First-principles data

With r2SCAN+rVV10, we obtain for a C atom (in C5H3F6O2; bonded to H, O and 2 C) of reacted hexafluoroacetylacetone (enol) (turned into C5H3F6O2 (with H from the slab, on Si)) on hydrogen-terminated silicon (111) with one hydrogen atom on each outermost silicon atom (coverage 0.87 × 10¹⁴ cm⁻²) (remark: other products may be lower) a d_C-H of 1.10 Å, a d_C-O of 1.43 Å, a lower end of the C–C bond-length range of 1.49 Å, an upper end of the C–C bond-length range of 1.53 Å and a z coordinate relative to the highest non-hydrogen atom of the slab without adsorbate of 2.6 Å.
With r2SCAN+rVV10, we obtain for a C atom (bonded to 2 H, C and N; one of 3 alike) of intact adsorbed NEt3 on dried amorphous SiO2, with strained, exposed Si and 1.4 free OH per nm² (coverage 0.69 per nm²) (remark: one small patch, and a learned potential made the glass; the surface is metastable, as it has a lower form) a d_C-H of 1.09 Å, a d(C–C) of 1.52 Å, a d_C-N of 1.52 Å and a z coordinate relative to the highest non-hydrogen atom of the slab without adsorbate of 0.6 Å.
Calculations on a C atom (bonded to 3 H and C; one of 2 alike) of intact adsorbed Hf(MeCp)2Me(OMe) on hydroxylated m-HfO2(-111) with terminal and bridging OH coverages of 2.3 and 2.3 nm⁻² (coverage 0.76 × 10¹⁴ cm⁻²) with r2SCAN+rVV10 yield a d_C-H of 1.09 Å, a d(C–C) of 1.49 Å and a z coordinate relative to the highest non-hydrogen atom of the slab without adsorbate of 1.6 Å.
With r2SCAN+rVV10, we obtain for a C atom (bonded to 3 H and C) of intact adsorbed butanal on bare Mo(110) surface (coverage 0.89 × 10¹⁴ cm⁻²) a d_C-H of 1.09 Å, a d(C–C) of 1.52 Å and a z coordinate relative to the highest non-hydrogen atom of the slab without adsorbate of 4.2 Å.
Calculations on a C atom (in C3H7AlO; bonded to H, O and 2 C) of the adsorbed product of the step O-H* + O-AlMe(OiPr)* → (O)2Al(OiPr)* + CH4 (earlier: AlMe2(OiPr) monomer binds at O-H and loses Me as CH4) on hydroxylated α-Al2O3 (0001) facet with bridge-bonded OH at a surface concentration of 15.3/nm² (coverage 0.73 × 10¹⁴ cm⁻²) with r2SCAN+rVV10 (remark: the product may have lower forms) yield a d_C-H of 1.10 Å, a d_C-O of 1.41 Å, a d(C–C) of 1.52 Å and a z coordinate relative to the highest non-hydrogen atom of the slab without adsorbate of 3.7 Å.